Formula  Space group  Case  Theory  Bader charge of Hf (one atom 3.0 Å from the defect's centre) [e]  Bader charge of Hf (one atom 3.1 Å from the defect's centre) [e]  Bader charge of O (mean over 2 atoms 3.2 Å from the defect's centre) [e]  Bader charge of O (one atom 3.5 Å from the defect's centre) [e]  Bader charge of Hf (one atom 3.5 Å from the defect's centre) [e]  Bader charge of O (one atom 3.6 Å from the defect's centre) [e]
monoclinic HfO2  #14  nitrogen-carbon pair (N_O–C_O), defect charge +3, O site with CN = 3, host d(O–Hf) = 2.04–2.14 Å  DFT-r2SCAN  2.63  2.64  -1.29  -1.35  2.64  -1.29